First-principles data

V_O with 2 added H near the a-Al2O3/a-SiO2 interface, 0.6 Å into the amorphous Al2O3 from interface 1 by HSE06 (remark: one site in one model; shallow levels aren't counted; the passivant doesn't stay bonded at the defect; includes a wider rearrangement of the stack; its depth differs with its charge) => stable charge with the Fermi level at the VBM of amorphous Al2O3 4 e, stable charge with the Fermi level at the CBM of amorphous Al2O3 0.00 e